EAM (force field) gives Ti2CuAl (space group Cmmm) (+3.6% uniaxial strain along [100], other dimensions held) a strain energy of 9.158 meV atom⁻¹ and a uniaxial tensile stress (negative in compression) of 4.626 GPa.
CHGNet 0.3.0 (machine-learned potential) gives gallium monoarsenide (+2% biaxial strain in the (110) plane, other dimensions held) a strain energy of 3.242 meV atom⁻¹ and a mean in-plane normal stress in the tension-positive convention of 1.402 GPa.
GGA-PBE gives SnPbSTe (space group Pmm2, no. 25) (+3% biaxial strain in the (001) plane, other dimensions held) a strain energy of 15.13 meV atom⁻¹ and a mean in-plane normal stress in the tension-positive convention of 2.381 GPa.
Tersoff (force field) gives GeSi5 (space group Pm, no. 6) (+3.6% shear strain between [010] and [001]) a strain energy of 3.899 meV atom⁻¹ and a τ of 1.696 GPa.
SevenNet-l3i5 (machine-learned potential) predicts that the Ti-Sn compound Ti3Sn (space group Pm-3m, no. 221) (+1.5% uniaxial strain along [001], other dimensions held) has a strain energy of 1.560 meV atom⁻¹ and a uniaxial tensile stress (negative in compression) of 1.828 GPa.
PET-OMat-S (machine-learned potential) predicts that Ti2Sn (space group P63/mmc) (-1% biaxial strain in the (0001) plane) has a strain energy of 3.516 meV atom⁻¹ and a mean in-plane normal stress in the tension-positive convention of -3.126 GPa.
CHGNet 0.3.0 (machine-learned potential) predicts that Pt3Pd (space group Cmmm) (-1% uniaxial strain along [100]) has a strain energy of 0.409 meV atom⁻¹ and a uniaxial tensile stress (negative in compression) of -0.700 GPa.
PET-OMAD-S (machine-learned potential) predicts that the Zn-Ti-Ir compound ZnTiIr2 (space group Fm-3m, no. 225) (-1.6% biaxial strain in the (111) plane) has a strain energy of 10.88 meV atom⁻¹ and a mean in-plane normal stress in the tension-positive convention of -8.081 GPa.